First-principles data

## NbS2 in P-3m1, sheet, 2 layers
LDA results
density of states within about 0.2 eV of the Fermi energy: 0.575 states/eV per atom

## CaF2-type platinum dialuminide (110) surface, 4.2 Å thick
PBE results
density of states within about 0.2 eV of the Fermi energy: 0.789 states/eV per atom

## 4H-silver (0001) surface in P6_3/mmc, #194, 4.7 Å thick
SCC-DFTB (tight binding) results
density of states within about 0.2 eV of the Fermi energy: 0.341 states/eV per atom

## AlB2 (aluminum diboride), (11-20) surface slab, approximately 8 Å thick, with Mg on the outermost Al sites
PBEsol results
density of states within about 0.2 eV of the Fermi energy: 0.206 states/eV per atom